First-principles data

We ran r²SCAN+rVV10 on LiAlSiS4 (space group I-4) and found that its density is 2.16 g/cm3, its decomposition energy ΔE_d (compound minus competing phases) is 2 meV atom⁻¹ and its E_coh is 4.37 eV per atom. We ran r²SCAN+U+rVV10 on triclinic V2OF9 (space group P-1, No. 2) and found that its density is 3.15 g/cm3 and its decomposition energy ΔE_d (compound minus competing phases) is 51 meV atom⁻¹. When AgCu2Sc3S6 (space group P31m) is calculated with DFT (r2SCAN), the density is 4.07 g/cm3, the decomposition energy ΔE_d (compound minus competing phases) is 22 meV atom⁻¹ and the E_coh is 4.82 eV per atom. When Cs2CuVTe3S (space group P-1) is calculated with DFT (r2SCAN), the density is 4.49 g/cm3 and the E_coh is 3.37 eV per atom. When monoclinic CuCo3O6 (space group C2/m, No. 12) is calculated with DFT (r2SCAN), the density is 5.60 g/cm3, the decomposition energy ΔE_d (compound minus competing phases) is 94 meV atom⁻¹, the E_coh is 4.59 eV per atom and the D(E_F) is 0.22 per eV per atom. We ran DFT (PBEsol) on hexagonal Zr2CoAs2 (space group P63/mmc, No. 194) and found that its density is 7.70 g/cm3, its decomposition energy ΔE_d (compound minus competing phases) is 55 meV atom⁻¹ and its D(E_F) is 0.52 per eV per atom. When tetragonal CrBeC2 (space group I-42d, No. 122) is calculated with DFT (r2SCAN), the density is 3.61 g/cm3, the decomposition energy ΔE_d (compound minus competing phases) is 774 meV atom⁻¹, the E_coh is 4.96 eV per atom and the D(E_F) is 0.04 per eV per atom. We ran DFT (r2SCAN) on rhombohedral Na3CaAg8 (space group R3m, No. 160) and found that its density is 6.41 g/cm3, its decomposition energy ΔE_d (compound minus competing phases) is -2 meV atom⁻¹, its E_coh is 2.48 eV per atom and its D(E_F) is 0.34 per eV per atom. When Ca5Al6O14 (Cmc21) is measured, the density is 3067 kg/m³ (X-ray density). We ran DFT (r2SCAN) on orthorhombic pentacalcium trialuminate (space group Cmc21, No. 36) and found that its density is 3.06 g/cm3, its decomposition energy ΔE_d (compound minus competing phases) is 0 meV atom⁻¹ and its E_coh is 6.18 eV per atom. We ran DFT (r2SCAN) on YScZr2N4 (space group P4/mmm) and found that its density is 6.20 g/cm3, its decomposition energy ΔE_d (compound minus competing phases) is 40 meV atom⁻¹, its E_coh is 6.83 eV per atom and its D(E_F) is 0.21 per eV per atom. We ran DFT (r2SCAN) on orthorhombic MgHf2N3 (space group Cmmm, No. 65) and found that its density is 10.46 g/cm3, its decomposition energy ΔE_d (compound minus competing phases) is 3 meV atom⁻¹, its E_coh is 6.57 eV per atom and its D(E_F) is 0.15 per eV per atom. We ran DFT (r2SCAN) on trigonal LaGaN2 (space group P3121, No. 152) and found that its density is 6.46 g/cm3, its decomposition energy ΔE_d (compound minus competing phases) is 27 meV atom⁻¹ and its E_coh is 5.17 eV per atom.